[r²SCAN+rVV10] BaSb2F12 in P-1, neutral vacancy on the antimony sublattice (V_{Sb}), antimony chemical potential at its upper limit: defect formation energy = 16.4 eV
[r²SCAN+U] spinel MgMn2O4 in I4_1/amd, neutral vacancy on the magnesium sublattice (V_{Mg}), magnesium chemical potential at its upper limit: defect formation energy = 6.4 eV
[DFT-r2SCAN] NaHf2(AsO4)3 in R-3c, neutral As vacancy, As-rich: defect formation energy = 9.6 eV
[DFT-r2SCAN] ZrCo3B2 in R-3m, neutral Co vacancy, site 18h at 0.17 0.83 0.53, Co-rich: defect formation energy = 2.2 eV
[r²SCAN+rVV10] Ti3Te4 in C2/m, neutral vacancy on the titanium sublattice (V_{Ti}), Wyckoff position 2a at (0, 0, 0), Ti-rich limit: defect formation energy = 1.1 eV
[r²SCAN+rVV10] Ba3Zn2As4 in C2/m, neutral Zn vacancy, Zn-rich: defect formation energy = 1.6 eV
[DFT-r2SCAN] Dy4PdGa12 in Im-3m, neutral vacancy on the dysprosium sublattice (V_{Dy}), dysprosium chemical potential at its upper limit: defect formation energy = 3.2 eV
[DFT-r2SCAN] Nd2BiO2 in I4/mmm, neutral vacancy on the bismuth sublattice (V_{Bi}), bismuth chemical potential at its upper limit: defect formation energy = 1.1 eV
[DFT-r2SCAN] Si3C in P-4m2, neutral Si vacancy, site 1a at 0 0 0, Si-rich: defect formation energy = -0.4 eV
[DFT-r2SCAN] ScAgZn10 in Pmmm, neutral Sc vacancy, Sc-rich (remark: Another defect let the crystal relax to a form that is 35 meV per atom lower, so the crystal is unstable at 0 K, and these numbers are for the undistorted form): defect formation energy = 2.5 eV
[DFT-r2SCAN] Y2Pt in Pnma, neutral Pt vacancy, Pt-rich: defect formation energy = 3.9 eV
[DFT-r2SCAN] MoAl5 in P6_322, neutral vacancy on the aluminum sublattice (V_{Al}), 6g position, fractional coordinates 0.66, 0, 0, Al-rich chemical potential: defect formation energy = 2.0 eV
[DFT-r2SCAN] BaSn in Cmcm, neutral vacancy on the barium sublattice (V_{Ba}), barium chemical potential at its upper limit: defect formation energy = 2.3 eV
[r²SCAN+rVV10] NbS4 in C2/c, neutral vacancy on the niobium sublattice (V_{Nb}), niobium chemical potential at its upper limit: defect formation energy = 5.2 eV
[DFT-r2SCAN] SmMgPt in P-62m, neutral Mg vacancy, Mg-rich: defect formation energy = 1.4 eV
[DFT-r2SCAN] La2CuMnSe5 in Cmc2_1, neutral vacancy on the lanthanum sublattice (V_{La}), Wyckoff position 4a at (0, 0.12, 0), La-rich limit: defect formation energy = 6.6 eV
[r²SCAN+rVV10] Se2O5 in P2_1/c, neutral vacancy on the oxygen sublattice (V_{O}), 4e site (0.21, 0.15, 0.04), under O-rich conditions: defect formation energy = 0.2 eV
[DFT-r2SCAN] Heusler Ru2NbAl, neutral vacancy on the ruthenium sublattice (V_{Ru}), ruthenium chemical potential at its upper limit: defect formation energy = 2.7 eV
[DFT-r2SCAN] SrPt4P6 in C2/c, neutral Sr vacancy, Sr-rich: defect formation energy = 3.8 eV
[DFT-r2SCAN] Pb4ZrTi3O12 in I4mm, neutral vacancy on the lead sublattice (V_{Pb}), lead chemical potential at its upper limit: defect formation energy = 4.3 eV
[DFT-r2SCAN] Ti5VC6 in C2/m, neutral vacancy on the titanium sublattice (v_{Ti}), Wyckoff position 2a at (0, 0, 0), Ti-rich limit: defect formation energy = 6.0 eV
[DFT-r2SCAN] Bi12TiO20 in I23, neutral Bi vacancy, Bi-rich: defect formation energy = 5.4 eV
[r²SCAN+rVV10] Na4CP2O7·2H2O in P-4, neutral vacancy on the oxygen sublattice (V_{O}), 4h site at (0.16, 0.82, 0.35), O-rich conditions: defect formation energy = 3.5 eV
[r²SCAN+rVV10] ordered W0.5Mo0.5S2 in Cmm2, neutral vacancy on the sulfur sublattice (V_{S}), 4e site (0, 0.12, 0.33), under S-rich conditions: defect formation energy = 3.1 eV